Computed values

tetradymite-type Sb2SeTe2 (R-3m), Be substituting for Sb, 1 in 14
functional: HSE06+D3(BJ)
remark: doubtful
substitutional energy: 0.7 eV

Ir3Y5 (P6_3/mcm), Ca_Y (14-fold site), site fraction 1/20
functional: MACE-MPA-0 (machine-learned potential)
substitutional energy: 0.6 eV

B2Ca2O7Si (P-42_1m), Cl_O (next to 2 B), site fraction 1/28
functional: r2SCAN+rVV10
substitutional energy: 9.0 eV

chalcopyrite ZnSnAs2 (I-42d), Au substituting for Zn, 1 in 8
functional: optB88-vdW
remark: doubtful: it includes the strain energy of another functional's geometry
substitutional energy: 1.0 eV

CuAu-type IrNb, Mo_Nb, site fraction 1/16
functional: GGA-PBEsol
substitutional energy: 0.3 eV

Br9Nb2S4Tl5 (C2/m), In_Tl (6-fold site), site fraction 1/10
functional: MACE-MPA-0 (machine-learned potential)
substitutional energy: 0.4 eV

S2SeTeZn4 (P3m1), I_Te (site 1 of 2), site fraction 1/8
functional: GGA-PBEsol
substitutional energy: 0.8 eV

In5IrZr (P4/mmm), Hf_Zr, site fraction 1/4
functional: GGA-PBEsol
substitutional energy: 0.6 eV

Hf2S5Se3Zr2 (P3m1), P_S (site 5 of 5), site fraction 1/15
functional: HSE06+D3(BJ)
remark: doubtful: it includes the strain energy of another functional's geometry
substitutional energy: 3.3 eV

Al5Co (I4/mcm), Fe_Co, site fraction 1/4
functional: HSE
remark: doubtful: it includes the strain energy of another functional's geometry
substitutional energy: 1.3 eV

Ag2O3 (silver(III) oxide) (Fdd2), Pd_Ag, site fraction 1/12
functional: GGA-PBEsol
substitutional energy: -0.5 eV

Au4SbSn2 (P2_1/m), Ga_Au (7-fold site), site fraction 1/16
functional: HSE
substitutional energy: 0.2 eV

Heusler GeLiNi2 (Fm-3m), Cu_Ni, site fraction 1/16
functional: HSE
remark: doubtful: it includes the strain energy of another functional's geometry
substitutional energy: 0.4 eV

IrSc2 (Fd-3m), Ru_Ir, site fraction 1/8
functional: TM
remark: doubtful: it includes the strain energy of another functional's geometry
substitutional energy: 1.0 eV

Sr5Mg4Zn (P4/mmm), Hg substituting for Zn, 1 in 4
functional: optPBE-vdW
remark: doubtful: it includes the strain energy of another functional's geometry
substitutional energy: -0.6 eV

Ba5Ag3 (Fmmm), Mg substituting for Ag (10-fold site), 1 in 12
functional: GGA-PBEsol
substitutional energy: 0.2 eV

GaLa2Te (Cmcm), Cd_Ga, site fraction 1/8
functional: HSE
substitutional energy: 0.9 eV

alpha-GeSe (Pnma), Sn substituting for Se, 1 in 16
functional: r²SCAN
remark: doubtful: it includes the strain energy of another functional's geometry
substitutional energy: 2.1 eV

In3Pt2 (P-3m1), Pd_Pt, site fraction 1/18
functional: HSE
substitutional energy: 0.0 eV

Br3CsIn (R-3), Al_In (site 1 of 2), site fraction 1/6
functional: MACE-MPA-0 (machine-learned potential)
substitutional energy: -0.8 eV

SrCaPb2Te4 (P2/m), Al substituting for Pb (site 1 of 2), 1 in 8
functional: r2SCAN+rVV10
substitutional energy: 1.5 eV

Y2CoNiB2N2 (P-4m2), Mn substituting for Co, 1 in 4
functional: GGA-PBEsol
substitutional energy: 0.5 eV

Pb3S2Sn2Te3 (Cm), In_Sn (next to 3 S and 3 Te), site fraction 1/6
functional: LDA
remark: doubtful: it includes the strain energy of another functional's geometry
substitutional energy: 0.3 eV

AlB4Mo (Immm), C_B, site fraction 1/16
functional: HSE
substitutional energy: 1.7 eV